DFT results

According to PBEsol, scheelite-type SrMoO4 (space group I41/a) (+3% biaxial strain in the (100) plane) has a strain energy of 7.958 meV per atom and a mean in-plane stress σ_∥ (positive = tensile) of 2.876 GPa.

At the PET-MAD-S 1.6+D3(BJ) (machine-learned potential) level, rhombohedral AlGa₃BP₅ (space group R3m) (-2.25% [112̄0] uniaxial strain) shows a strain energy of 4.457 meV per atom and a uniaxial stress σ (positive in tension) of -3.497 GPa.

According to r²SCAN+D4, 15R-ZnS ((0001) biaxial strain, ε_∥ = +4.5%, ε_⊥ = 0) has a strain energy of 42.41 meV per atom and a mean in-plane stress σ_∥ (positive = tensile) of 7.066 GPa.

At the rVV10 level, monoclinic W₂SeS₂Te (space group Cm) (+0.5% [001] uniaxial strain) shows a strain energy of 0.278 meV per atom and a uniaxial stress σ (positive in tension) of 0.829 GPa.

According to LDA, 4H-SiC (under +3% shear between [0001] and [11̄00]) has a strain energy of 4.619 meV per atom and a stress in shear of 4.825 GPa.

At the MACE-MPA-0 (machine-learned potential) level, orthorhombic CuRb₃I₂ (space group Immm) ((001) in-plane biaxial strain of +1%) shows a strain energy of 0.456 meV per atom and a mean in-plane stress σ_∥ (positive = tensile) of 0.145 GPa.

According to SevenNet-0 (machine-learned potential), karelianite (V₂O₃) (+1.6% [0001] uniaxial strain) has a strain energy of 0.993 meV per atom and a uniaxial stress σ (positive in tension) of 1.842 GPa.

At the AM05 level, layered perovskite MgRb₂F₄ (+1% [100] uniaxial strain) shows a strain energy of 0.215 meV per atom and a uniaxial stress σ (positive in tension) of 0.624 GPa.

According to EAM (force field), rhombohedral MoTa₄ (space group R3̄m) (+0.75% [112̄0] uniaxial strain) has a strain energy of 0.661 meV per atom and a uniaxial stress σ (positive in tension) of 1.624 GPa.

According to CHGNet 0.3.0+D3(BJ) (machine-learned potential), trigonal Be₅MgS₂Te₄ (space group P3m1) (+3% [0001] uniaxial strain) has a strain energy of 5.381 meV per atom and a uniaxial stress σ (positive in tension) of 2.849 GPa.

At the rVV10 level, orthorhombic GaInO₃ (space group Cmc2₁) (+1.5% [100] uniaxial strain) shows a strain energy of 1.476 meV per atom and a uniaxial stress σ (positive in tension) of 2.396 GPa.

According to r2SCAN, rhombohedral AlGa₃N₄ (space group R3m) (-1.6% [112̄0] uniaxial strain) has a strain energy of 2.814 meV per atom and a uniaxial stress σ (positive in tension) of -5.101 GPa.